First-principles data

RPBE//rev-vdW-DF2 gives HI_ads → H_ads + I_ads on IrAl(110), Al/Ir-terminated (remark: the saddle is mainly another motion than the bond's breaking) an activation energy (E_a) relative to the adsorbed reactant state of 0.03 eV and an apparent activation energy relative to the gas-phase reactant of -0.07 eV. optB88-vdW//rev-vdW-DF2 gives CHCCH* dissociation to CHC* and CH* on the silicon-terminated hexagonal MoSi2(10-11) surface (remark: the same calculation in rev-vdW-DF2 missed its lab check) an activation energy (E_a) relative to the adsorbed reactant state of 1.83 eV.